With PBE+D3(BJ), we obtain for sulphotsumoite (Bi3Te2S) (-1.6% isotropic strain within the (0001) plane) a strain perpendicular to the (0001) plane of 1.918 %.

Calculations on V2NbHfO8 (P2, No. 3) (ferromagnetic configuration) with PBE yield a V/N of 12.5 A^3/atom.

With PBE, we obtain for AgCo (R-3m, No. 166) a total magnetic moment per atom of 0.87 μB/atom.

With r²SCAN, we obtain for PbZn5S3Se3 (Cm) a hole conductivity effective mass (directional harmonic mean) of 0.665 m_e.

Calculations on Zr2HfO6 (C2, No. 5) (uniaxial [100] strain of +2.4%, laterally clamped) with PET-OMat-S (machine-learned potential) yield a strain energy per atom of 3.527 meV per atom and a uniaxial tensile stress (negative in compression) of 1.950 GPa.

With PBE, we obtain for AlAg6Sb (Pmm2, No. 25) (uniaxial [010] strain of +2%, laterally clamped) an average nearest-neighbor distance ⟨dNN⟩ of 2.909 angstrom, a shortest bond length from Al to its first coordination sphere of 2.892 angstrom and a first-shell Al bond distance (max.) of 3.080 angstrom.

Calculations on GaBSb2 (R3m, No. 160) with LDA yield a V/N of 22.5 A^3/atom.

With RPBE, we obtain for a sheet of Ge (remark: doubtful) a work function of 4.70 eV.

With rev-vdW-DF2, we obtain for Ga2B2N3P (Pmm2, No. 25) (P = 2 GPa) a V/N of 12.5 A^3/atom.

With r²SCAN, we obtain for a sheet of Sb2Ge3O9 (+1.5% uniaxial strain in its plane, at right angles to a shortest lattice vector) a conduction-band effective mass of 5.23 m_e.

Calculations on a sheet of CdCl2 (uniaxial strain of +3% in the sheet plane, transverse to the shortest primitive vector, no Poisson relaxation) with HSE06 yield an E_vac − E_VBM of 8.85 eV.

With PBEsol, we obtain for ordered SnS0.5Se0.5 (R-3m, No. 166) a V/N of 25.0 A^3/atom.

With r²SCAN, we obtain for SiWO5 (I4mm, No. 107) a V/N of 14.7 A^3/atom.

With PBE, we obtain for TaBiP2O10 (Pm) a V/N of 13.8 A^3/atom.

With PET-MAD-S 1.6 (machine-learned potential), we obtain for ordered Mo3Al0.5Ga0.5 (Pm-3, No. 200) (remark: without LO-TO splitting) a maximum zone-center phonon frequency (no LO-TO splitting) of 332 cm^-1.

Calculations on CoCuIn3 (P3m1) with revPBE yield a computed Eg of 0.00 eV.